First-principles data

We ran MACE-MPA-0 (machine-learned potential) on delafossite TaCuN$_{2}$ in R$\bar{3}$m (+2.4% biaxial strain in the (0001) plane, other dimensions held) and found that its ΔE vs. the undeformed cell is 20.93 meV/atom and its average of the two in-plane principal stresses (tension taken as positive) is 10.32 GPa.
When MgTaNbO6 in P42nm (+0.75% biaxial strain in the (001) plane) is calculated with MACE-MPA-0+D3(BJ) (machine-learned potential), the ΔE vs. the undeformed cell is 1.261 meV/atom and the average of the two in-plane principal stresses (tension taken as positive) is 2.296 GPa.
When AgTe$_{2}$Se in I4/mmm (-3% uniaxial strain along [001]) is calculated with SevenNet-l3i5 (machine-learned potential), the ΔE vs. the undeformed cell is 7.248 meV/atom and the uniaxial stress (tension positive) is -2.954 GPa.
When Ga$_{2}$PAs in P3m1 (-3% biaxial strain in the (10-10) plane) is calculated with PBEsol, the ΔE vs. the undeformed cell is 21.71 meV/atom and the average of the two in-plane principal stresses (tension taken as positive) is -5.482 GPa.
When ZnMgF$_{4}$ in Cmmm (-0.75% biaxial strain in the (001) plane) is calculated with LDA, the ΔE vs. the undeformed cell is 0.885 meV/atom.
We ran PBE on TiZrCaSrO$_{6}$ in P4/n (+2.4% uniaxial strain along [110]) and found that its ΔE vs. the undeformed cell is 4.951 meV/atom and its uniaxial stress (tension positive) is 5.257 GPa.
When cubic TiSrO$_{3}$ (-1.2% biaxial strain in the (110) plane) is calculated with PBE, the ΔE vs. the undeformed cell is 4.235 meV/atom and the average of the two in-plane principal stresses (tension taken as positive) is -4.446 GPa.
We ran PET-MAD-S 1.6 (machine-learned potential) on Zr$_{5}$SrBa$_{4}$O$_{15}$ in Cmmm (+2.25% biaxial strain in the (001) plane) and found that its ΔE vs. the undeformed cell is 15.16 meV/atom and its average of the two in-plane principal stresses (tension taken as positive) is 7.001 GPa.
When Pd5B in I4/mmm (+1.2% uniaxial strain along [110]) is calculated with PET-OMAD-S (machine-learned potential), the ΔE vs. the undeformed cell is 0.988 meV/atom and the uniaxial stress (tension positive) is 1.976 GPa.
We ran MACE-MPA-0 (machine-learned potential) on RuLa$_{2}$LiO$_{6}$ in P2$_{1}$/c (+1.5% uniaxial strain along [010], other dimensions held) (remark: not the ground state) and found that its ΔE vs. the undeformed cell is 0.990 meV/atom and its uniaxial stress (tension positive) is 1.625 GPa.
We ran PBEsol on Ge$_{3}$Si$_{3}$N$_{8}$ in Imm2 (+1% biaxial strain in the (001) plane) and found that its ΔE vs. the undeformed cell is 2.562 meV/atom and its average of the two in-plane principal stresses (tension taken as positive) is 4.600 GPa.
When Pb2BiTaO6 in R-3 (-2% uniaxial strain along [11-20]) is calculated with MACE-MPA-0 (machine-learned potential), the ΔE vs. the undeformed cell is 1.446 meV/atom and the uniaxial stress (tension positive) is -1.390 GPa.
We ran MACE-MPA-0 (machine-learned potential) on Ge$_{2}$COS in Cc (-1.5% biaxial strain in the (001) plane) and found that its ΔE vs. the undeformed cell is 2.402 meV/atom and its average of the two in-plane principal stresses (tension taken as positive) is -1.480 GPa.
When NbTaSc$_{2}$O$_{8}$ in P2 (+2.4% uniaxial strain along [100], other dimensions held) is calculated with PBEsol, the ΔE vs. the undeformed cell is 5.283 meV/atom and the uniaxial stress (tension positive) is 6.556 GPa.
We ran PET-OMAD-S (machine-learned potential) on K2NiF4-type SnSr$_{2}$O$_{4}$ in I4/mmm (-1% biaxial strain in the (100) plane) and found that its ΔE vs. the undeformed cell is 2.606 meV/atom and its average of the two in-plane principal stresses (tension taken as positive) is -2.892 GPa.
When SnSiO$_{4}$ in Cmmm (+6.75% shear strain between [100] and [010]) is calculated with PET-OMat-S (machine-learned potential), the ΔE vs. the undeformed cell is 9.949 meV/atom and the τ$_{shear}$ is 4.597 GPa.
We ran PBE+D3(BJ) on Ga$_{3}$InTe$_{2}$Se$_{2}$ in P3m1 (-4.5% biaxial strain in the (0001) plane, other dimensions held) and found that its ΔE vs. the undeformed cell is 37.69 meV/atom and its average of the two in-plane principal stresses (tension taken as positive) is -5.192 GPa.
When VF$_{2}$Cl in P4/mmm (+1.5% biaxial strain in the (110) plane, other dimensions held) is calculated with PET-OMat-S (machine-learned potential), the ΔE vs. the undeformed cell is 4.203 meV/atom and the average of the two in-plane principal stresses (tension taken as positive) is 2.357 GPa.
We ran PBE+D3(BJ) on Sn$_{3}$S$_{4}$Se$_{2}$ in P3m1 (+3.6% biaxial strain in the (0001) plane, other dimensions held) and found that its ΔE vs. the undeformed cell is 24.98 meV/atom and its average of the two in-plane principal stresses (tension taken as positive) is 4.568 GPa.
We ran MACE-MPA-0 (machine-learned potential) on Ag$_{6}$TeSe$_{5}$ in P3m1 (-3% biaxial strain in the (0001) plane) and found that its ΔE vs. the undeformed cell is 7.672 meV/atom and its average of the two in-plane principal stresses (tension taken as positive) is -1.533 GPa.
When Ta$_{2}$SrPbO$_{6}$ in P4/mmm (+1.5% biaxial strain in the (110) plane) is calculated with PET-OMAD-S (machine-learned potential), the ΔE vs. the undeformed cell is 4.691 meV/atom and the average of the two in-plane principal stresses (tension taken as positive) is 3.734 GPa.
We ran PET-OMAD-S+D3(BJ) (machine-learned potential) on MoW$_{3}$S$_{3}$Se$_{5}$ in Cm (-1.6% biaxial strain in the (100) plane) and found that its ΔE vs. the undeformed cell is 8.185 meV/atom and its average of the two in-plane principal stresses (tension taken as positive) is -4.651 GPa.
We ran GFN1-xTB (tight binding) on InN (+3% biaxial strain in the (10-10) plane) and found that its ΔE vs. the undeformed cell is 12.05 meV/atom and its average of the two in-plane principal stresses (tension taken as positive) is 3.626 GPa.
We ran r2SCAN on AlGaInP$_{3}$ in P3m1 (+2% biaxial strain in the (0001) plane) and found that its ΔE vs. the undeformed cell is 9.343 meV/atom and its average of the two in-plane principal stresses (tension taken as positive) is 3.280 GPa.
When WZrC$_{2}$ in Pmm2 (-3% uniaxial strain along [001], other dimensions held) is calculated with MACE-MPA-0 (machine-learned potential), the ΔE vs. the undeformed cell is 17.11 meV/atom and the uniaxial stress (tension positive) is -16.40 GPa.
When AgW$_{2}$ in Fmmm (+1.5% uniaxial strain along [100], other dimensions held) is calculated with PET-OMAD-S (machine-learned potential), the ΔE vs. the undeformed cell is 3.691 meV/atom and the uniaxial stress (tension positive) is 4.863 GPa.
When TiBaO$_{3}$ in Amm2 (+3% biaxial strain in the (001) plane, other dimensions held) is calculated with MACE-MPA-0 (machine-learned potential), the ΔE vs. the undeformed cell is 21.91 meV/atom and the average of the two in-plane principal stresses (tension taken as positive) is 7.929 GPa.
When CaF$_{2}$ in Fm$\bar{3}$m (-0.75% uniaxial strain along [110]) is calculated with PBE+D3(BJ), the ΔE vs. the undeformed cell is 0.388 meV/atom and the uniaxial stress (tension positive) is -0.699 GPa.
We ran GFN1-xTB (tight binding) on NiPtCo$_{2}$Si$_{4}$ in Pm (-1% biaxial strain in the (001) plane) (remark: doubtful: it relaxed to a cell whose proportions differ from the given one's by over 8%) and found that its ΔE vs. the undeformed cell is 1.770 meV/atom and its average of the two in-plane principal stresses (tension taken as positive) is -2.204 GPa.
We ran GFN1-xTB (tight binding) on fluorite-type NiSi$_{2}$ (-2% uniaxial strain along [001]) and found that its ΔE vs. the undeformed cell is -0.257 meV/atom and its uniaxial stress (tension positive) is 0.032 GPa.
We ran CHGNet 0.3.0 (machine-learned potential) on Zn2As2O7 in C2/m (-1% uniaxial strain along [010]) and found that its ΔE vs. the undeformed cell is 0.257 meV/atom and its uniaxial stress (tension positive) is -0.669 GPa.
When Ga$_{2}$InP$_{2}$As in Imm2 (-2.4% uniaxial strain along [100]) is calculated with PBE, the ΔE vs. the undeformed cell is 4.683 meV/atom and the uniaxial stress (tension positive) is -2.671 GPa.